Computed values

When Hf2IrAg [P4/mmm] is calculated with HSE06 (remark: without LO-TO splitting), the highest phonon wavenumber at q = 0 (without LO–TO splitting) is 178 cm⁻¹. We ran r2SCAN on BaPtAl3 [I4mm] (at the lattice parameters of BaPtSi3) (remark: without LO-TO splitting) and found that its highest phonon wavenumber at q = 0 (without LO–TO splitting) is 355 cm⁻¹. When Mn2Hg2STe3 [R3m] is calculated with r2SCAN, the computed energy gap is 0.0 eV. When Li2NaInCl6 [R3] (under biaxial strain of -2.4% in the (10-10) plane, other dimensions fixed) is calculated with PET-OMat-S (machine-learned potential), the ΔE vs. the undeformed cell is 4.765 meV per atom and the mean biaxial stress (tension positive) is -1.486 GPa.